Simulation summary

- Ba5Ge2Te2 (Cmce): r²SCAN+rVV10 modulus of rigidity 18.0 GPa, Young's modulus E 45.4 GPa, negative ratio of transverse to axial strain 0.26, mass density 5.26 g cm⁻³, inverse volume compressibility 32.0 GPa, universal anisotropy index A^U 0.38